First-principles data

ThCr2Si2-type SmNi₂As₂ | r²SCAN | ρ_calc: 8.52 g/cm^3 | ΔE vs. competing phases: 30 meV atom⁻¹ | total density of states (TDOS) at E_F: 0.35 per eV per atom